BiBO3 (P2_1/c), 300 K
functional: r²SCAN
phonon frequency below which 50% of the heat is carried for a grain size of 100 nm: 54 cm-1
phonon frequency below which 90% of the heat is carried for a grain size of 100 nm: 300 cm-1

TiSr3Ge2O9 (P-3m1), 600 K
functional: r²SCAN
phonon frequency below which 50% of the heat is carried for a grain size of 100 nm: 128 cm-1
phonon frequency below which 90% of the heat is carried for a grain size of 100 nm: 360 cm-1